First-principles data

Task: estimate the r²SCAN result for S_N (next to 6 V) in rhombohedral ZrTi₂V₂N₅ [R-3m, No. 166] (substitution level 1/20) (remark: doubtful: the cells may be in different spin or electronic states, so their differences needn't come from the stated change).
Answer: density of states within about 0.4 eV of the Fermi level 0.401 states/eV per atom

Task: estimate the LDA result for Hf substituting for Y in YInSe2 [R-3m] (1 in 7) (remark: doubtful: it includes the strain energy of another functional's geometry).
Answer: substitution energy 2.13 eV

Q: What does GGA-PBEsol give for Mg_Nb in rock-salt niobium carbide (substitution level 1/16)?
A: The density of states within about 0.4 eV of the Fermi level is 0.354 states/eV per atom.

Q: What does PET-MAD-S 1.6 (machine-learned potential) give for tetragonal Ti₄RhPd [P4/mmm, No. 123] (remark: without LO-TO splitting)?
A: The highest zone-center phonon frequency is 324 cm-1.

Task: estimate the optB88-vdW result for Mg_Si (next to 6 Si) in rhombohedral ordered Ge₀.₁₂₅Si₀.₈₇₅ [R-3m, No. 166] (substitution level 1/28) (remark: doubtful: it includes the strain energy of another functional's geometry).
Answer: substitution energy -0.36 eV

Q: What does r²SCAN give for orthorhombic TiMoAl₄ [Imma, No. 74]?
A: The volume is 15.4 Å³/atom.

Task: estimate the AM05 result for Hf substituting for Zr in Zr2ZnN [R-3m] (1 in 14) (remark: doubtful: it includes the strain energy of another functional's geometry).
Answer: substitution energy -0.03 eV

Q: What does GGA-PBEsol give for triclinic V₂Se₃ [P-1, No. 2] (remark: not the ground state)?
A: The formation energy is -0.78 eV/atom.